Simulation summary

Within DFT-r2SCAN, W2B3 (space group #44) ((100) biaxial strain, ε = +0.5%) is found to have a longest center-to-vertex distance in the W coordination polyhedron of 2.420 Å and an out-of-plane strain normal to (100) of -0.265 %.